molybdenum tantalum selenide MoTaSe4 (space group No. 187), at 1.5 GPa; rev-vdW-DF2; V/N 20.6 Å³/atom
CdZnS2 (space group R3m), -3% biaxial strain in the (0001) plane; Stillinger-Weber (force field); V/N 21.3 Å³/atom